## non-crystalline La₀.₄O₀.₆, Ti interstitial (Tiᵢ), site-averaged
DFT-HSE06 results
remark: this method missed its lab check; a learned potential made the glass; only 2 of 5 sites gave a value
vertical (Franck–Condon) +2 → +3 transition level above the VBM: 2.25 eV
vertical (Franck–Condon) +2 → +3 transition level below the CBM: 2.53 eV

## non-crystalline ZnO-SnO₂-Ga₂O₃ (30.1 mol% SnO₂ and 3.6 mol% Ga₂O₃, balance ZnO)
r²SCAN+rVV10 results
remark: a learned potential made the glass
ρ: 5.977 g cm⁻³
Young modulus: 103.514 GPa
average cation CN: 4.784
mean nearest-neighbour bond distance: 2.010 Å
formation energy relative to the pure elements: -1.670 eV/atom